[r2SCAN on HSE06 geometries] cubic yttrium oxide, Y vacancy (V_Y), charge +1, spin 1, on the Y site with 6 O at a mean 2.28 Å, about C1 symmetry, nucleus: Y with 6 O at 2.23 to 2.32 Å, 2.28 Å from the atom with the most spin (remark: the state is in doubt; the isotropic part lacks core polarization): ⁸⁹Y isotropic hyperfine coupling constant = 2.78 MHz, A_dip(⁸⁹Y) (A∥ = A_iso + 2A_dip) = -0.45 MHz
[DD-PBE0 on HSE06 geometries] monoclinic hafnium oxide, Hf-site Y (Y_Hf), charge 0, spin 1/2, about C1 symmetry, nucleus: Y with 7 O at 2.16 to 2.37 Å, part of the defect, 2.37 Å from the atom with the most spin (remark: a lower, rearranged state exists; the isotropic part lacks core polarization): ⁸⁹Y isotropic hyperfine coupling constant = 2.72 MHz, A_dip(⁸⁹Y) (A∥ = A_iso + 2A_dip) = -0.14 MHz